Calculated properties

Compound & Case & Functional & Remark & Result \\
\hline
gas-phase reaction CH2CHOH → CH2CO + H2 & - & r²SCAN-D4//PBE0-D3(BJ) & the same calculation in ωB97M-V missed its lab check on main-group barriers & activation enthalpy at 298 K (one step) 325.0 kJ/mol \\
the gas-phase reaction Y(OiPr)3 + NH3 → Y(NH2)(OiPr)2 + iPrOH & - & CCSD(T)//PBE0-D3(BJ) & not checked against measurements; the saddle lies below the separated products; the reactants first form a complex; the barrier from the reactants' complex may be much higher & activation enthalpy at 298 K (one step, from separated reactants) -32.5 kJ/mol \\
gas-phase abstraction from MoF₅ by CH₃ to form MoF₄ and CH₃F & - & PW6B95-D3(BJ)//ωB97X-D3(BJ) & the same calculation in ωB97M-V missed its lab check on activation energies & activation enthalpy at 298 K (from separated reactants, triplet path) 12.7 kJ/mol \\
gas-phase reaction NbO(OtBu)3 → NbO(OH)(OtBu)2 + Me2C=CH2 & - & ωB97M(2)//PBE0-D3(BJ) & not checked against measurements & activation enthalpy at 298 K (one step) 222.0 kJ/mol \\
gas-phase reaction Ir(C5Me5)(cod) + NH3 → Ir(NH2)(cod) + C5Me5H & cod: 1,5-cyclooctadiene & r²SCAN-D4//PBE0-D3(BJ) & not checked against measurements; the saddle lies below the separated products; the functionals disagree widely; the barrier from the reactants' complex may be much higher & activation enthalpy at 298 K (one step, from separated reactants) 145.2 kJ/mol \\
gas-phase reaction AlMe2(OiPr) + HF → AlMeF(OiPr) + CH4 & - & ωB97M-V//PBE0-D3(BJ) & not checked against measurements; the reactants first form a complex; the barrier from the reactants' complex may be much higher & activation enthalpy at 298 K (one step, from separated reactants) -20.2 kJ/mol; Gibbs energy of activation at 298 K and 1 bar (one step, from separated reactants) 24 kJ/mol; Gibbs energy of activation at 500 K and 1 bar (one step, from separated reactants) 54 kJ/mol; Gibbs energy of activation at 700 K and 1 bar (one step, from separated reactants) 84 kJ/mol \\
gas-phase reaction HfCl4 + H2S → HfCl3(SH) + HCl & - & ωB97M(2)//PBE0-D3(BJ) & not checked against measurements; the barrier from the reactants' complex may be much higher & activation enthalpy at 298 K (one step, from separated reactants) 68.0 kJ/mol \\
the gas-phase abstraction SnCl4 + CH3 → SnCl3 + CH3Cl & - & PBE0-D3(BJ)//ωB97X-D3(BJ) & the same calculation in ωB97M-V missed its lab check on activation energies & activation enthalpy at 298 K (from separated reactants, doublet path) 28.7 kJ/mol \\